Within DFT (PBEsol), antimony replacing tin in Na2ZnSn2S6 [Fdd2] (1 in 8) (remark: doubtful: the cell, or its vacuum, may be too small for this result) is found to have a substitution energy of 1.26 eV.